{"formula": "CdHg3BeTe5", "sg": "R3m", "xc": "vdW-DF2", "mean atomic volume [A^3/atom]": 37}
{"formula": "CoAlCl6", "sg": "C2/c", "xc": "rev-vdW-DF2", "mean atomic volume [A^3/atom]": 21}